Simulation summary

V_Si near the nitrided SiO2/4H-SiC interface on the polar faces, 6.4 Å into the 4H-SiC from interface 2, the C face, (000-1), of 4H-SiC against nitrided SiO2, at a site bonded to 4 C
functional: TASK
remark: one site in one model; the same calculation in HSE06 missed its lab check
position of the -1/-2 charge transition level relative to the valence-band maximum of 4H-SiC: 1.92 eV
position of the -2/-3 charge transition level relative to the valence-band maximum of 4H-SiC: 2.35 eV
position of the -3/-4 charge transition level relative to the valence-band maximum of 4H-SiC: 2.84 eV